DFT results

* silicon nitride wet-etch step in which aqueous H$_3$O⁺ breaks the Si-N bond of the model cluster Si(NH$_2$)$_3$-NH$_2$ by acid hydrolysis, microsolvated by 2 extra waters, 1 mol/L etchant, associative route: LC-ωPBE-D3(BJ)/SMD//B3LYP-D4 (remark: this method missed its lab check) Gibbs energy change ΔG for forming the prereaction complex from the separated reactants at 25 °C -37.9 kJ/mol, relative Gibbs energy of TS1 (Si-O formation, 25 °C, separated reactants taken as zero) -22.4 kJ/mol, free energy of intermediate 1 (adduct) at 25 °C with respect to the separated reactants -36.3 kJ/mol, Gibbs energy ΔG at 25 °C of transition state 2 (3 hydrogen transfers) referenced to infinitely separated reactants -26.8 kJ/mol, free energy of intermediate 2 (an adduct) with respect to the isolated reactants at 25 °C -107.7 kJ/mol, TS3 free energy vs. free reactants (Si-N bond rupture, 25 °C) -68.7 kJ/mol
* one Ti interstitial in porous carbon-doped oxide (SiCOH) with a methyl-to-Si ratio of 2/3, ground-state site in each structural model, averaged over models: DD-PBE0 on r2SCAN geometries (remark: not checked against measurements; the glass is a bond-switching model; this method may prefer other sites) (+/0) thermodynamic transition level above the valence band edge 6.67 eV
* Bi3SbTe6 (R-3m), interstitial Mg, an ordered alloy, with the pure elements as reservoirs: rev-vdW-DF2 with HSE06 band edges (remark: a lower state may be missing; not checked against measurements) defect formation energy with E$_F$ halfway between the VBM and CBM -0.83 eV, favoured charge state with the Fermi energy at the middle of the band gap 2 e
* Rh(CH$_2$CHCH$_2$)(CO)$_2$* + H* → Rh(CO)$_2$* + CH$_3$CHCH$_2$* on Al/Rh-terminated RhAl(110) with 7.9 H·nm⁻² preadsorbed, supercell area of 1.01 nm²: harmonic transition-state theory on rev-vdW-DF2 (remark: this method missed its lab check on clean surfaces' barriers; the barrier may be too low, as DFT didn't follow the whole path; DFT didn't follow the whole path; may be too fast, as any rise to the separated fragments isn't counted) log₁₀(k$_1$/s⁻¹), forward step, per site with θ = 1 for each adsorbed reactant, T = 200 °C 4.6, log₁₀(k$_1$/s⁻¹), forward step, per site with θ = 1 for each adsorbed reactant, T = 300 °C 6.1, log₁₀(k$_1$/s⁻¹), forward step, per site with θ = 1 for each adsorbed reactant, T = 400 °C 7.1
* adsorbed SiH$_3$Cl on tetragonal WSi$_2$(112) (Si termination, 12.9 O/nm² preadsorbed), supercell area of 1.24 nm²: rev-vdW-DF2 (remark: this method missed its lab check on clean surfaces; the surface itself rearranges; it may split as it lands; may include a further rebuilding of the surface; it binds differently on the clean surface) E$_{ads}$ − E$_{ads}$(clean surface), positive if weaker -0.15 eV
* the reaction Al(C2H5)* + H* → Al* + C2H6* on Al/Cu-terminated η2-CuAl(001) (axes b < c < a): optB88-vdW//rev-vdW-DF2 (remark: the same calculation in rev-vdW-DF2 missed its lab check; a lower minimum lies just before the saddle) E$_a$ relative to separately adsorbed reactants 1.38 eV
* amorphous 2:3:1 indium-gallium-zinc oxide, O atom (bonded to 1 In and 2 Ga; 3.38 Å from the defect) at an O vacancy holding one H (charge -1; as H on metal; the missing O was bonded to 2 In and 2 Ga; nearest metals In at 1.6 Å, In at 2.1 Å, Ga at 2.2 Å, Ga at 2.3 Å and Zn at 3.4 Å): HSE06 on r2SCAN geometries (remark: such values missed their lab check; a learned potential made the glass; metals trap two of the electrons, and in HSE06 such forms are almost never as stable as charge +1; the sign means little, as η is near 1) ¹⁷O C_Q -5.08 MHz
* alpha-cristobalite SiO$_2$ (101) surface, single silanol coverage 4.9 /nm², reaction O-Sb(OEt)2* + H → O-Sb(OEt)* + EtOH (ligand's removal by a hydrogen atom; following O-H* + Sb(OEt)3 → O-Sb(OEt)2* + EtOH; the grafted Sb is bonded to one O of the surface), 1.63 nm² supercell: transition-state theory on RPBE//r2SCAN+rVV10 (remark: not checked against measurements; a lower path may exist) base-10 logarithm of the per-site rate (s⁻¹, per free site) of barrier crossing from the gas at 1 Torr and 100 °C -1.0, base-10 logarithm of the per-site rate (s⁻¹, per free site) of barrier crossing from the gas at 1 Torr and 200 °C 0.2, base-10 logarithm of the per-site rate (s⁻¹, per free site) of barrier crossing from the gas at 1 Torr and 300 °C 1.0, base-10 logarithm of the per-site rate (s⁻¹, per free site) of barrier crossing from the gas at 1 Torr and 400 °C 1.6
* InGaZnO$_4$:Pb (R3m) at a doping concentration of 7.7×10²⁰ cm⁻³ (6.25% of In replaced), crystal with separate Ga and Zn layers, neutral dopants in a periodic supercell, undoped r2SCAN lattice parameters, without SOC: DFT-r2SCAN (remark: not checked against measurements; its carriers are neither clearly free nor bound) supercell magnetic moment per dopant atom 0.93 μ_B, magnetic moment of the lead atom 0.26 μ_B, magnetic moment on the atoms neighboring Pb 0.54 μ_B
* the aqueous cleavage of the Si-Si bond of Si(OH)3-SiH(SiH3)2 (a cluster model of silicon) by F⁻, 3 further explicit waters, etchant at 1 mol/L, associative path: LC-ωPBE-D3(BJ)/SMD//B3LYP-D4 (remark: this method missed its lab check; the change with temperature is unreliable) decadic logarithm of the Eyring–Polanyi rate per bond in s⁻¹ at 80 °C with etchant at 1 mol dm⁻³ 3.5
* Ta2C (P-3m1), Nb migration by the interstitial mechanism: DFT-r2SCAN (remark: not checked against measurements; a lower, disordered structure isn't counted) E$_m$ in the (001) plane 2.60 eV, migration barrier in all three dimensions 3.22 eV, dissolution energy of Nb at the rate-limiting saddle point (reference: bulk niobium) 11.17 eV
* bare Si(100) p(2×2) surface with tilted dimers, Ta atom (in C12H29N3Ta; bonded to 3 N, and to Si of the surface) of reacted Ta(NtBu)(NEt2)3 (split into C12H29N3Ta (on Si) and C4H10N (on Si)), θ = 0.42 nm⁻²: PBEsol ΔSCF on r2SCAN+rVV10 geometries (remark: its lab check passed, but had no case like this; its calibration, in a metal, may not carry over; other products may be lower; less sure, as electrons probably drifted into a level that the hole pulls down; less sure for a transition metal in a compound) E$_B$(Ta 4f7/2) (adsorbate-free surface E$_{vac}$ = 0, calibrated to one experimental line) 29.07 eV
* Zn on Ru's site in amorphous Ru80P20, mean over sites: DFT-r2SCAN (remark: not checked against measurements; a learned potential made the glass; sites were chosen for an easy hop of the host's atom) energy gained on bringing a Ru vacancy from far away to a neighbouring site 0.20 eV, barrier to jump into a neighbouring Ru vacancy 0.39 eV
* cubic gallium antimonide (GaSb) (#216), compressed along the [100] axis, cell otherwise free to relax: DFT-PBEsol σ$_{true}$ (compression positive) at compressive strain ε = 0.8% 0.46 GPa, σ$_{true}$ (compression positive) at compressive strain ε = 2% 1.12 GPa, σ$_{true}$ (compression positive) at compressive strain ε = 4% 2.15 GPa, σ$_{true}$ (compression positive) at compressive strain ε = 6% 3.07 GPa, σ$_{true}$ (compression positive) at compressive strain ε = 8% 3.81 GPa, σ$_{true}$ (compression positive) at compressive strain ε = 10% 4.36 GPa
* (01$\bar{1}$2)-oriented InF$_3$ surface, reaction In* + 3 F* + Htfac(g) → In vacancy + InF2(tfac)(g) + HF(g) (tfac = trifluoroacetylacetonate) at a top In atom (originally bonded to 6 F), 1.17 nm² supercell: rev-vdW-DF2//r2SCAN+rVV10 (remark: r2SCAN+rVV10 missed its lab check on which materials etch) overall ΔE per removed atom 3.62 eV
* monoclinic IGZO (InGaZnO$_4$) (#10), manganese incorporated on the gallium sublattice, Ga and Zn ordered in rows, charge -1, spin 5/2, about Cs symmetry, nucleus: In with 6 O at 2.17 to 2.23 Å, 3.66 Å from the atom with the most spin: DD-PBE0 on HSE06 geometries indium-115 quadrupole coupling constant eQV_zz/h 185 MHz, Voronoi spin population of the atom 0.002 electrons
* AlN in the NaCl (B1) structure containing 16.7% magnesium and 16.7% tin on the metal sites, σ = 0, single SQS configuration, Al$_{32}$Mg$_8$Sn$_8$N$_{48}$: DFT-PBEsol (remark: the same calculation in HSE06 missed its lab check) calculated VBM–CBM gap (counting any defect levels) 2.7 eV
* rutile GeO2 (P42/mnm), Al on Ge's site next to Si on Ge's site, charge -1, C2v symmetry: DFT-r2SCAN average distance between the defect Si atom and 4 neighboring O atoms 1.789 Å, average distance between the defect Al atom and 6 neighboring O atoms 1.899 Å, net μ$_{spin}$ 0 μ_B
* reaction Si$_2$H$_6$* → SiH$_3$SiH$_2$* + H* on Si-terminated NiSi$_2$(111) precovered with 7.8 CO per nm², supercell area of 1.15 nm²: r2SCAN+rVV10//rev-vdW-DF2 (remark: the same calculation in rev-vdW-DF2 missed its lab check on clean surfaces' barriers; the layer has a lower arrangement that the search missed; the surface itself rearranges; counts from the reactant's rearranged layer; the top may be too high, as its layer is in a higher form than the reactant's; the layer is metastable; any barrier to entering the layer is left out; only an estimate, as no saddle converged) transition-state energy relative to the gas-phase reactant 0.15 eV
* BP (F-43m) with a substitutional carbon concentration of 2.7×10²¹ cm⁻³ (6.25% of the boron sublattice), without spin-orbit coupling, periodic arrangement of neutral dopant atoms, undoped bulk r2SCAN cell dimensions: DFT-r2SCAN (remark: not checked against measurements) ΔE$_{VBM}$ (doped minus undoped, host cores aligned) -0.146 eV, retained spectral weight at the valence band maximum (VBM) 97 %, C character of the VBM 2.3 %, conduction-band shift ΔE$_c$ relative to the undoped crystal, aligned at the host cores -0.216 eV, Bloch spectral weight of the CB edge 90 %, C character at the bottom of the conduction band 6.5 %
* bond cleavage in MoF$_5$* forming MoF$_4$* + F* on Si-terminated tetragonal MoSi$_2$(112) after preadsorption of 14.5 F atoms nm⁻², supercell area of 1.24 nm²: harmonic transition-state theory on rev-vdW-DF2 (remark: this method missed its lab check on clean surfaces' barriers; the layer has a lower arrangement that the search missed; the surface itself rearranges; counts from the reactant's rearranged layer; the top may be too high, as its layer is in a higher form than the reactant's; may include a further rebuilding of the surface; may be too fast, as any rise to the separated fragments isn't counted) common logarithm of the reaction probability per surface collision from the gas phase at 300 °C, layer blocking not included -15.2
* shorted PbZr$_{0.5}$Ti$_{0.5}$O$_3$ FeCAP (P4mm phase, (001) orientation) with LaO-terminated LaNiO$_3$(001) on both sides, 17 cation planes thick, ending in (Zr,Ti)O2, ordered alloy, cubic perovskite LaNiO3 strained to fit the film, abrupt single-domain model, planes counted from the interface that the polarization points away from: r2SCAN+rVV10 (remark: not checked against measurements; the electrode is strained by up to 5.1%) polar cation–anion off-centring along the film normal in cation layer 1 0.31 Å, polar cation–anion off-centring along the film normal in cation layer 2 0.38 Å, polar cation–anion off-centring along the film normal in cation layer 3 0.29 Å, polar cation–anion off-centring along the film normal in cation layer 4 0.38 Å, polar cation–anion off-centring along the film normal in cation layer 5 0.29 Å, polar cation–anion off-centring along the film normal in cation layer 6 0.38 Å
* monoclinic ordered In$_{0.125}$Al$_{0.875}$N (#8), rhenium incorporated on the indium sublattice, ordered alloy: DD-RSH-CAM highest stable defect charge state 4 e, lowest stable charge state -1 e
* surface dissociation step CHC(C)NH$_2$* + * → CHC(C)NH* + H* on Co/Si-terminated CoSi$_2$(110): harmonic transition-state theory on optB88-vdW//rev-vdW-DF2 (remark: the same calculation in rev-vdW-DF2 missed its lab check on barriers) log10 of the forward rate constant in s⁻¹ at 200 °C 4.4, log10 of the forward rate constant in s⁻¹ at 300 °C 5.7, log10 of the forward rate constant in s⁻¹ at 400 °C 6.7, log10 of the site-normalized backward rate constant in s⁻¹ at unit coverages, 300 °C 2.1